Computed values

Hf1 O8 Pb1 Si2 (I$\bar{4}$m2) / PBEsol / hole mass (harmonic mean over directions): 2.419 m_e / shear modulus (Hill average): 83.37 GPa / Young's modulus (Hill average): 218.1 GPa / elastic constant C11: 341.4 GPa / elastic constant C12: 50.34 GPa
Na2CdSiSeTe3 (Cm) / PBEsol / lowest optical phonon at the zone centre (negative if imaginary): 41.96 cm⁻¹